{"formula": "pristine β-Si3N4(0001)", "case": "C atom (in CH3; bonded to 3 H, and to Si of the surface) of reacted Pt(MeCp)Me3 (split into C9H15Pt (on N and Si) and H (on N)), coverage 0.67 per nm²", "xc": "r2SCAN+rVV10", "remark": "the surface is metastable, as it has a lower form; other products may be lower", "d_min(C–H) [Å]": 1.09, "largest bond length d(C–H) [Å]": 1.11, "C–Si bond length to the surface [Å]": 1.85, "height h above the top non-H atom of the adsorbate-free slab [Å]": 1.4}
{"formula": "silanol-terminated SiO2 (α-cristobalite, (101) face) with 4.9 single ≡Si–OH sites per nm²", "case": "C atom (in C8H20HfN2; bonded to 2 H, N and C; C-N 1.47 Å, C-C 1.53 Å; one of 3 alike) of the adsorbed product of the step O-Hf(NEt2)3* + H → O-Hf(NEt2)2* + HNEt2 (earlier: Hf(NEt2)4 binds at O-H and loses NEt2 as HNEt2), coverage 0.61 per nm²", "xc": "r2SCAN+rVV10", "remark": "the product may have lower forms", "d_min(C–H) [Å]": 1.09, "largest bond length d(C–H) [Å]": 1.10, "height h above the top non-H atom of the adsorbate-free slab [Å]": 2.0}